Simulation summary

| crystal | space group | case | functional | remark | result |
|---|---|---|---|---|---|
| RbKO2 | C2/c | +2.25% uniaxial strain along [001], other dimensions held | hybrid DFT (HSE06) | - | calculated band gap 3.6 eV |
| ZnCdMg2S4 | Cm, monoclinic | - | SevenNet-0 (machine-learned potential) | - | bulk modulus K 56 GPa |
| AgLi3Sr3BaAs4 | Cm, monoclinic | - | DFT (r2SCAN) | - | bulk modulus K 45 GPa |
| AlGaSc | Pmma, orthorhombic | - | DFT-PBEsol | without LO-TO splitting | highest phonon wavenumber at q = 0 (without LO–TO splitting) 413 cm-1 |